At the HSE06 level, the point defect $\mathrm{Ti_{Mn}}$ in MoMnFeAl [No. 99] (1 in 8) shows a DOS near E$_{F}$ (about ±0.4 eV) of 0.243 states/eV per atom.
According to r2SCAN, the point defect $\mathrm{Co_{Rh}}$ (site 4 of 4) in W$_{2}$Rh$_{9}$Zn [No. 123] (5.56% Co) has a DOS near E$_{F}$ (about ±0.4 eV) of 0.747 states/eV per atom.
According to PBEsol, AuCuSn$_{3}$ [No. 2] has a DOS near E$_{F}$ (about ±0.4 eV) of 0.430 states/eV per atom.
According to r2SCAN, a two-dimensional structure of TaS$_{2}$ has a DOS near E$_{F}$ (about ±0.4 eV) of 0.469 states/eV per atom.
At the r2SCAN level, Mo$_{5}$Cr$_{4}$ [No. 139] shows a DOS near E$_{F}$ (about ±0.4 eV) of 0.691 states/eV per atom.
At the PBEsol level, the neutral point defect $\mathrm{Va_{Ge}}$ (next to 3 Si and 1 Sn) in GeSiCSn [No. 6] (32-atom cell) shows a DOS near E$_{F}$ (about ±0.4 eV) of 0.147 states/eV per atom.
At the LDA level, Sc8C3O [R-3m] shows a DOS near E$_{F}$ (about ±0.4 eV) of 0.763 states/eV per atom.
At the HISS level, WRu$_{2}$ [No. 15] shows a DOS near E$_{F}$ (about ±0.4 eV) of 0.476 states/eV per atom.
At the r2SCAN level, a neutral Ti vacancy (next to 4 C and 2 O) in Ti8C5O3 [R-3m] (32-atom cell) shows a DOS near E$_{F}$ (about ±0.4 eV) of 0.308 states/eV per atom.
At the PBEsol level, a neutral H interstitial in Zr5C3N2 [R-3m] (40-atom cell) shows a DOS near E$_{F}$ (about ±0.4 eV) of 0.239 states/eV per atom.
According to r2SCAN, the point defect $\mathrm{Sn_{Ir}}$ in TiIrSi [No. 62] (1 in 8) has a DOS near E$_{F}$ (about ±0.4 eV) of 0.558 states/eV per atom.
According to PBEsol, Cu$_{2}$AgIn$_{2}$Sn [No. 115] has a DOS near E$_{F}$ (about ±0.4 eV) of 0.341 states/eV per atom.
According to MS1, Ir substituting for Pt in RhPt3Al4 [R3] (1 in 12) has a DOS near E$_{F}$ (about ±0.4 eV) of 0.431 states/eV per atom.
At the HSEsol level, the neutral point defect $\mathrm{Va_{Cu}}$ (site 1 of 2) in MgCu$_{2}$ [No. 194] (36-atom cell) shows a DOS near E$_{F}$ (about ±0.4 eV) of 0.301 states/eV per atom.
According to optPBE-vdW, the point defect $\mathrm{B_{N}}$ (site 4 of 8) in Ti$_{2}$Mo$_{5}$CrN$_{8}$ [No. 156] (12.5% B) has a DOS near E$_{F}$ (about ±0.4 eV) of 0.453 states/eV per atom, a total magnetic moment per cell of 0.000 Bohr magnetons and a maximum site-projected spin moment of 0.000 Bohr magnetons.
According to r2SCAN, the neutral point defect $\mathrm{Pb_{Hg}}$ in PbSn$_{2}$HgTe$_{4}$ [No. 10] (32-atom cell) has a DOS near E$_{F}$ (about ±0.4 eV) of 0.275 states/eV per atom.
According to HSE06, a neutral Mo vacancy (next to 6 Mo, 3 Ni and 3 Ru) in Mo3Ru2Ni [P-6m2] (54-atom cell) has a DOS near E$_{F}$ (about ±0.4 eV) of 0.659 states/eV per atom.
According to PBEsol, CuTi$_{2}$Bi$_{3}$ [No. 115] has a DOS near E$_{F}$ (about ±0.4 eV) of 0.776 states/eV per atom.
According to r2SCAN, the point defect $\mathrm{Ga_{Si}}$ (site 1 of 2) in Ge$_{3}$Si$_{2}$C [No. 156] (1 in 18) has a DOS near E$_{F}$ (about ±0.4 eV) of 0.070 states/eV per atom.
At the r2SCAN level, the neutral point defect $\mathrm{Se_{i}}$ in Sc$_{8}$Se$_{3}$S$_{4}$ [No. 12] (30-atom cell) shows a DOS near E$_{F}$ (about ±0.4 eV) of 0.493 states/eV per atom.
According to LDA, ZrTi$_{5}$C$_{6}$ [No. 164] has a DOS near E$_{F}$ (about ±0.4 eV) of 0.169 states/eV per atom.
According to MS-B86bl, BaSr$_{3}$Pd [No. 221] has a DOS near E$_{F}$ (about ±0.4 eV) of 0.836 states/eV per atom.
According to PBEsol, the neutral point defect $\mathrm{Va_{Cu}}$ (next to 7 Au, 4 Cu and 1 Pt) in PtAu$_{5}$Cu$_{6}$ [No. 71] (36-atom cell) has a DOS near E$_{F}$ (about ±0.4 eV) of 0.267 states/eV per atom.
According to PBEsol, Ti$_{12}$Al$_{3}$CdP$_{2}$ [No. 174] has a DOS near E$_{F}$ (about ±0.4 eV) of 1.058 states/eV per atom and an enthalpy of mixing ΔH$_{mix}$ from the P-62m end members Ti$_{6}$Cd$_{2}$P and Ti$_{6}$Al$_{2}$P of 4.120 meV/atom.
At the r2SCAN+D3(BJ) level, the point defect $\mathrm{Sb_{S}}$ (site 1 of 6) in NbWMoS$_{6}$ [No. 156] (1 in 24) shows a DOS near E$_{F}$ (about ±0.4 eV) of 0.217 states/eV per atom.
At the r2SCAN level, the neutral point defect $\mathrm{Va_{B}}$ in hexagonal HfB$_{2}$ (24-atom cell) shows a DOS near E$_{F}$ (about ±0.4 eV) of 0.225 states/eV per atom.
At the MS-PBEl level, the point defect $\mathrm{Au_{Al}}$ in L12 TiAl$_{3}$ (1 in 24) shows a DOS near E$_{F}$ (about ±0.4 eV) of 0.490 states/eV per atom.
According to HSE06, Sc$_{4}$Hf$_{4}$Bi$_{3}$As [No. 107] has a DOS near E$_{F}$ (about ±0.4 eV) of 0.572 states/eV per atom.
According to PBEsol, a neutral Al vacancy (4-fold site) in Ba2Au2Al6Si3 [I4mm] (26-atom cell) has a DOS near E$_{F}$ (about ±0.4 eV) of 0.290 states/eV per atom.
According to optPBE-vdW, CaCu6As2 [P4/mmm] has a DOS near E$_{F}$ (about ±0.4 eV) of 0.327 states/eV per atom.
At the HSE06 level, the neutral point defect $\mathrm{Va_{Ba}}$ in Ba$_{2}$Pt$_{3}$PdGe$_{4}$ [No. 115] (30-atom cell) shows a DOS near E$_{F}$ (about ±0.4 eV) of 0.431 states/eV per atom.
At the HISS level, the point defect $\mathrm{Ag_{Ru}}$ in BaRuIn$_{3}$ [No. 166] (1 in 7) shows a DOS near E$_{F}$ (about ±0.4 eV) of 0.372 states/eV per atom.